Calculated properties

low-density a-InGaZnO4 model with ρ = 4.75 g·cm⁻³, O atom (bonded to 1 In and 2 Ga; to 2 Ga and 1 Zn without the defect; 2.61 Å from the defect) at an O vacancy holding two H (charge 0; as two H on metals; the missing O was bonded to 2 In, 1 Ga and 1 Zn; nearest metals In at 2.0 Å, Ga at 2.3 Å, Zn at 2.6 Å, In at 2.6 Å and Zn at 3.5 Å); r²SCAN (remark: such values missed their lab check; a learned potential made the glass; includes a lasting rearrangement of the glass); quadrupole coupling C_Q of ¹⁷O: 5.19 MHz; field-gradient asymmetry η: 0.44